DFT results

At the r2SCAN meta-GGA level, Mg2B (#164) shows a V/N of 15.9 A^3/atom.
At the r2SCAN meta-GGA level, Cd2NbSbO7 (Ima2) shows a calculated density of 6.59 g/cm^3, a ΔE vs. competing phases of 0 meV per atom and a crystal binding energy relative to isolated atoms of 4.75 eV/atom.
At the r2SCAN meta-GGA level, Cs2NiPt3Ge4 (P1) shows an E_f of -0.44 eV/atom.
According to r2SCAN meta-GGA, Ca3Pd12Ag (#47) has a net magnetic moment μ of 0.00 μB/atom.